Calculated properties

crystal; symmetry; functional; result
Ca3GaSb3; Pnma; r2SCAN+rVV10; "⟨q_Bader⟩(Ca) 1.41 e; ⟨q_Bader⟩(Ga) 0.18 e; ⟨q_Bader⟩(Sb) -1.47 e"
C16H12FNO2S; P-1; r2SCAN+rVV10; "⟨q_Bader⟩(C) 0.03 e; ⟨q_Bader⟩(H) 0.08 e; ⟨q_Bader⟩(O) -1.35 e; ⟨q_Bader⟩(N) -1.27 e; ⟨q_Bader⟩(S) 3.29 e; ⟨q_Bader⟩(F) -0.73 e"
ScMg2Zr; P4mm; r²SCAN; "⟨q_Bader⟩(Sc) 1.04 e; ⟨q_Bader⟩(Mg) 0.04 e; ⟨q_Bader⟩(Zr) -1.12 e"
VNi3Ir; Cm; r²SCAN; "⟨q_Bader⟩(V) 1.23 e; ⟨q_Bader⟩(Ni) -0.11 e; ⟨q_Bader⟩(Ir) -0.91 e"
KCuPO4; Cmce; r2SCAN+U; "⟨q_Bader⟩(K) 0.89 e; ⟨q_Bader⟩(Cu) 1.23 e; ⟨q_Bader⟩(P) 3.85 e; ⟨q_Bader⟩(O) -1.49 e"
Li2Hg2IrO6; C2/m; r²SCAN; "⟨q_Bader⟩(Li) 0.90 e; ⟨q_Bader⟩(Hg) 0.93 e; ⟨q_Bader⟩(Ir) 2.25 e; ⟨q_Bader⟩(O) -0.99 e"
Y2RuGe; Amm2; r²SCAN; "⟨q_Bader⟩(Y) 1.55 e; ⟨q_Bader⟩(Ru) -1.71 e; ⟨q_Bader⟩(Ge) -1.38 e"
Sr2MnPd3Ge4; P-4m2; r²SCAN; "⟨q_Bader⟩(Sr) 1.40 e; ⟨q_Bader⟩(Mn) 0.56 e; ⟨q_Bader⟩(Pd) -0.76 e; ⟨q_Bader⟩(Ge) -0.27 e"
TlLa(SO3)2; C2/c; r²SCAN; "⟨q_Bader⟩(Tl) 0.80 e; ⟨q_Bader⟩(La) 2.31 e; ⟨q_Bader⟩(S) 2.61 e; ⟨q_Bader⟩(O) -1.39 e"
MnGa; R-3m; r²SCAN; "⟨q_Bader⟩(Mn) 0.27 e; ⟨q_Bader⟩(Ga) -0.27 e"
Mg2Mn3VS8; C2/m; r²SCAN; "⟨q_Bader⟩(Mg) 1.68 e; ⟨q_Bader⟩(Mn) 1.36 e; ⟨q_Bader⟩(V) 1.60 e; ⟨q_Bader⟩(S) -1.13 e"
DyNi4B; P6/mmm; r²SCAN; "⟨q_Bader⟩(Dy) 1.59 e; ⟨q_Bader⟩(Ni) -0.32 e; ⟨q_Bader⟩(B) -0.32 e"